DFT results

r2SCAN+rVV10 predicts that ScInN₂ (space group Pmmn, no. 59) (remark: doubtful) has a mean electron mass of 0.72 m_e.